Computed values

amorphous In-Ga-Zn oxide (In:Ga:Zn = 3:2:1), O atom (bonded to 2 Ga and 2 Zn at 1.90 to 2.05 Å), defect-free, quenched sample 2 by HSE06 on r2SCAN geometries (remark: such values missed their lab check; a learned potential made the glass) => ¹⁷O C_Q 2.61 MHz
amorphous In-Ga-Zn oxide (In:Ga:Zn = 2:2:1), O atom (bonded to 2 In, 1 Ga and 1 Zn at 1.86 to 2.32 Å), defect-free, quenched sample 3 by DFT (r2SCAN) (remark: such values missed their lab check; a learned potential made the glass) => ¹⁷O C_Q -1.60 MHz, quadrupolar asymmetry 0.39
amorphous InGaZnO_x (In/Ga/Zn molar ratio 2/1/1), O atom (neighbours Ga at 2.03 Å (which has 5 O), In at 2.03 Å (4 O), In at 2.27 Å (5 O), In at 2.28 Å (5 O); 2.56 Å from the defect) at an O vacancy holding one H (charge +1; as H on metal; the missing O was bonded to 4 In; nearest metals In at 2.0 Å, In at 2.3 Å, In at 2.5 Å, In at 2.7 Å and In at 3.6 Å) by DFT (r2SCAN) (remark: such values missed their lab check; a learned potential made the glass) => ¹⁷O C_Q -2.16 MHz, quadrupolar asymmetry 0.46
BiLi [P4/mmm, no. 123], (110) surface orientation, in-plane transport direction orthogonal to [001], no grain boundaries, purely diffuse surface scattering by r2SCAN + a Boltzmann size-effect model (remark: not checked against measurements; its bulk resistivity comes from a calculation that missed its lab check) => thin-film resistivity at 295 K and 5 nm thickness 24.8 uOhm cm, thin-film resistivity at 295 K and 10 nm thickness 17.1 uOhm cm, thin-film resistivity at 295 K and 20 nm thickness 13.1 uOhm cm
wurtzite Ga0.75Sc0.25N with Lu on 2.08% of the cation sites, stress-free, one quasi-random Ga35Sc12LuN48 cell, lowest unconstrained path found for polarization reversal in 48 formula units by HSE06 on r2SCAN+rVV10 geometries (remark: not checked against measurements) => energy barrier for polarization reversal 84.5 meV per formula unit
amorphous InGaZnO4 of low density (4.75 g/cm³), O atom (bonded to 1 In and 3 Zn at 1.90 to 2.27 Å), defect-free, quenched sample 5 by LAK on r2SCAN geometries (remark: such values missed their lab check; a learned potential made the glass) => ¹⁷O C_Q -1.23 MHz
electron-attachment-induced fragmentation of vapor-phase IrO₂(OH) into IrO(OH)⁻ and neutral O by ωB97M-V//ωB97X-D3(BJ) (remark: not checked against measurements) => 0 K thermochemical threshold energy 2.33 eV
N DB with two Si back bonds near the Si₃N₄/(001) Si interface, 1.6 Å into the amorphous Si3N4 from interface 1, total charge +1, reaction: N-H + H in a bond of the channel → bare N + H2 by HISS (remark: one path at one site in one model; the atom ends bonded to another, not bare; not checked against measurements) => reverse barrier 1.36 eV, energy change of the reaction (products minus reactants) 1.40 eV
Al(CH₂CHCH₂)(C₂H₅)* → Al(CH₂CHCH₂)* + C₂H₅* on Al/Rh-terminated RhAl(110) by harmonic transition-state theory on r2SCAN+rVV10//rev-vdW-DF2 (remark: the same calculation in rev-vdW-DF2 missed its lab check on barriers; a bond is so stretched that an adsorbate may be little more than its pieces; the path may not begin at the reactant's pose) => log10 of the forward rate constant in s⁻¹ at 200 °C 3.1, log10 of the forward rate constant in s⁻¹ at 300 °C 5.0, log10 of the forward rate constant in s⁻¹ at 400 °C 6.3
gas-phase ligand exchange Si(CH3)3(N(CH3)2) + Si2H6 → SiH(CH3)3 + CH3N(CH3)SiH2SiH3 by transition-state theory with Eckart tunneling on PW6B95-D3(BJ)//ωB97X-D3(BJ) (remark: not checked against measurements) => log10 rate constant (cm3 molecule-1 s-1, 100 °C, high-P limit) -32.2, log10 rate constant (cm3 molecule-1 s-1, 200 °C, high-P limit) -28.7, log10 rate constant (cm3 molecule-1 s-1, 300 °C, high-P limit) -26.4, log10 rate constant (cm3 molecule-1 s-1, 400 °C, high-P limit) -24.8
bare Si(100)-p(2×2) surface with asymmetric dimers, one impact of a neutral 50 eV Ar atom, incident along the normal, on a line that passes 1.79 Å from Si at the top and 0.84 Å from Si 1.4 Å below the top, slab at 0 K, at the moment of the greatest force on the projectile by DFT (r2SCAN) (remark: not checked against measurements; one trajectory, not a mean) => P.E. w.r.t. the resting slab and a non-interacting projectile 15.59 eV
gas-phase dissociation ZnEt(vinyl)⁺ → ZnEt⁺ + C2H3 by ωB97M-V//ωB97X-D3(BJ) (remark: not checked against measurements) => E_diss at 0 K 1.86 eV
oxidative attack of H₂O₂ on the Ga–As bond of the GaCl₂(H₂O)–AsH₂ cluster model of GaAs in water, microsolvated by 3 additional H2O, c(etchant) = 1 mol/L, oxidation in multiple steps by r2SCAN-D4/SMD//B3LYP-D4 (remark: this method missed its lab check; B3LYP-D4 and ωB97M-V disagree, so the saddle may be misplaced; the metal has fewer neighbors than in many solids, so may react far more easily than its film; the metal may hold too few waters; ωB97M-V's barriers on metals are below measured ones) => activation free energy at 25 °C (largest rise from the reactants or any earlier minimum) 43.2 kJ mol⁻¹, common logarithm of the transition-state theory (TST) rate per bond per second in 1 molar etchant at 25 °C 5.2
zinc-blende boron arsenide, Sn_As center by r2SCAN with HSE06 band edges (remark: this method missed its lab check) => (-1/0) defect level above the top of the valence band 0.23 eV, (-1/0) defect level below the bottom of the conduction band 1.59 eV
rhombohedral yttrium oxyfluoride [R3̄m, no. 166], C_Y center by r2SCAN with HSE06 band edges (remark: a charge may not be stable; the host's gap may be too narrow; this method missed its lab check) => (-2/-1) defect level above the top of the valence band 5.14 eV, (-2/-1) defect level below the bottom of the conduction band 1.50 eV
nickel monosilicide [Pnma, no. 62], Sn_Ni center by RPBE + defect scattering theory (remark: not checked against measurements; may not be converged with the cell's size) => direction-averaged residual resistivity per atomic percent in the dilute limit 14.4 μΩ cm per at.%
(001)-oriented SrRuO₃/P4mm-BaTiO₃/SrRuO₃ heterostructure with RuO₂-terminated electrodes under short-circuit boundary conditions, 17 cation planes thick, ending in BaO, cubic perovskite SrRuO3 strained to fit the film, abrupt single-domain model, with Pb in place of all the outermost cations at its top interface, polarized away from the top interface by PBEsol on r2SCAN+rVV10 geometries (remark: not checked against measurements; a band edge is near the Fermi level in r2SCAN+rVV10, so carriers may spill into the film) => normal component of the electric field within the film (negative if directed against the polarisation) -1.9 MV/cm
Mo [Im-3m], free-standing 1.78 nm thick (110) film, 8 atomic layers, with 7.1 F atoms/nm² adsorbed in an ordered layer on the top face by RPBE on rescaled r2SCAN geometries => N(EF) per atom of the conductor 0.722 states/(eV atom)
methylated silica glass (SiCOH) with three Si atoms for every two methyl groups (simulation cell Si₂₇C₁₈O₄₅H₅₄), reaction Si-O + HCl → Si-Cl + H-O of one molecule with one Si-O bond, bond with min. ETS among those tested by r2SCAN on r2SCAN+rVV10 geometries (remark: barely checked against measurements; the glass is a bond-switching model; probably about 0.2 eV too low, to judge by coupled cluster on molecules) => activation energy relative to the molecule's lowest-energy state next to the bond 0.97 eV
the reactant complex of the gas-phase oxidative addition MoCp2 + SiH2Cl2 → MoH(SiHCl2)Cp2, triplet by PW6B95-D3(BJ)//ωB97X-D3(BJ) (remark: not checked against measurements) => relative enthalpy at 298 K (vs. separated reactants) -17.9 kJ mol⁻¹
Nd-doped wurtzite AlN with Nd on 25% of cation sites, no applied stress, one SQS realization with cell contents Al₃₆Nd₁₂N₄₈, uniformly poled (one domain) by r2SCAN+rVV10 (remark: not checked against measurements) => piezoelectric coefficient e33 1.39 C m⁻², piezoelectric coefficient e31 -0.69 C m⁻², piezoelectric coefficient e15 -0.54 C m⁻², effective piezoelectric stress coefficient e31,f of a clamped film -1.22 C m⁻²
freestanding (111)-oriented Hf₀.₅Zr₀.₅O₂ thin film 5 cation layers thick, cut from the ferroelectric orthorhombic Pca2_1 phase, [001] polar axis, alternating Hf/Zr cation planes, OH⁻ adsorption on the positive face and H⁺ adsorption on the negative face, 3 of each per 91 Å² (1×2) cell by one-shot HSE06 on r2SCAN+rVV10 orbitals and geometries (remark: not checked against measurements; sensitive to the arrangement of H; the k-mesh can miss a band edge) => IP of the P+ surface 7.09 eV, ionisation energy at the polarisation's negative face 6.30 eV, E_vac − E_CBM at the positive polar face 1.98 eV, EA of the negatively polarized surface 1.18 eV, calculated electronic band gap (counting any surface states) 5.12 eV
the gas-phase silylation Ir(acac)(CO)2 + SiHCl3 → Ir(SiCl3)(CO)2 + Hacac, Hacac: acetylacetone (enol), acac: acetylacetonate by ωB97X-D3(BJ) => newly formed Ir–Si bond distance in product 1 2.30 Å, Mayer bond index for the Ir-Si bond formed in the first product 0.90, first product's Hirshfeld charge on iridium -0.09 e, r(H–O) for the bond formed in the second product 1.01 Å, second-product Mayer bond order for the newly created H–O bond 0.86
gas-phase reaction WF6 + SiH3NHSiH3 → W(N(SiH3)2)F5 + HF, second reactant: a molecular model of an imide bridge; surface modeled: silicon nitride by PBE0-D3(BJ)//ωB97X-D3(BJ) (remark: not checked against measurements) => enthalpy change from reactants to products at 298 K 39.8 kJ mol⁻¹
CH₂CCHCCH adsorbate on the Al/Co-terminated CoAl(110) facet by optB88-vdW//rev-vdW-DF2 (remark: the same calculation in rev-vdW-DF2 missed its lab check) => ΔE_ads (negative for stable adsorption) -4.16 eV, formation energy relative to CH₄(g) and H₂(g) 5.07 eV
reaction [CrCl(H₂O)₅]²⁺ ⇌ [CrCl(OH)(H₂O)₄]⁺ + H⁺ in aqueous solution by r2SCAN-D4/SMD//B3LYP-D4 with 12 explicit outer waters (remark: the same calculation in ωB97M-V/SMD missed its lab check; the method's mean absolute error on like measurements is 2.6 log units) => pK_a at 25 °C 1.9
(0001)-oriented α-Al₂O₃ with a hydroxylated surface, 15.3 bridge-bonded OH per nm², reaction O-H* + TiCl4 → O-TiCl3* + HCl (first ligand exchange), surface supercell of 1.37 nm² by RPBE//r2SCAN+rVV10 (remark: r2SCAN+rVV10 missed its lab check on barriers) => activation energy referenced to an intermediate 0.42 eV, relative energy of the transition state (zero = separated reactants) 0.59 eV, reverse barrier relative to an intermediate state 0.60 eV, overall reaction barrier, maximum energy rise from any state to a subsequent state, including product desorption 0.59 eV
gas-phase dissociation AlMe(OH)2⁺ → Al(OH)2⁺ + CH3 by ωB97M-V//ωB97X-D3(BJ) (remark: not checked against measurements; a structure keeps a stray imaginary mode) => E_diss at 0 K 1.09 eV
amorphous InGaZnO_x (In/Ga/Zn molar ratio 1/3/2), Zn atom (bonded to 4 O; 3.55 Å from the defect) at an O vacancy holding two H (charge +2; as one H on metal and a hydroxyl; the missing O was bonded to 2 Ga and 1 Zn; nearest metals Ga at 1.9 Å, Ga at 2.0 Å, Zn at 2.9 Å, Ga at 3.3 Å and Ga at 3.3 Å) by DFT (r2SCAN) (remark: not checked against measurements; a learned potential made the glass; without the cell's charged background, about 0.2 eV higher per unit of positive charge; with the core hole its sign may differ) => Zn 1s binding energy shift without final-state effects, relative to the Zn average in the defect-free film 0.71 eV, defect-induced initial-state shift in the Zn 1s binding energy of the same atom 0.36 eV
near-interface Ge dangling bond with two O and one Ge back-bonds at GeO₂ on Ge(001) (model 2), 1.1 Å into the amorphous GeO2 from interface 1, total charge 0, reaction: Ge• + H2O → Ge-OH + H by HISS (remark: one path at one site in one model; the released atom ends up bonded, not free; an end point may not be fully relaxed; may include a change elsewhere in the stack; the path dips below its start; not checked against measurements) => initial-state energy on the reaction path, measured from the bare neutral dangling bond and isolated H₂O 0.06 eV
Fe–Hg pair (neutral atoms, isolated), ΔE = E_pair − ΣE_atom, lowest electronic state identified by scalar-relativistic PBE0 (remark: not checked against measurements) => interaction energy at a separation of 1.4 Å 33.72 eV, interaction energy at a separation of 1.5 Å 22.64 eV, interaction energy at a separation of 1.6 Å 15.02 eV, interaction energy at a separation of 1.8 Å 6.449 eV, interaction energy at a separation of 2 Å 2.625 eV, interaction energy at a separation of 2.2 Å 0.996 eV
a-Si₃N₄ surface bearing 4.3 NH₂ groups and 4.3 NH groups per nm², reaction N-H* + Hf(OiPr)4 → N-Hf(OiPr)3* + iPrOH (Hf(OiPr)4 = tetraisopropoxohafnium) at a full inhibitor layer of acetylacetone (enol) (bound by Hacac + NH2* → C5H7O2* + NH3; 3.4 per nm²), supercell area of 1.16 nm² by rev-vdW-DF2//r2SCAN+rVV10 (remark: not checked against measurements; crowded by its periodic images; from a constrained structure, not a true saddle; its edge-sharing tetrahedra may be unusually reactive; one patch of a glass that a learned potential made; the slab has a lower form) => reaction barrier from the adsorbed state 5.67 eV